{"formula": "LaCeIr2Ga6", "sg": "Amm2", "xc": "r2SCAN", "energy of mixing from CeIrGa3 and LaIrGa3 in the I4mm structure [meV/atom]": 5.479}